Q: What does BEEF-vdW give for TaNbRu4Rh2 [P4/mmm]?
A: The ΔHf is -0.30 eV per atom.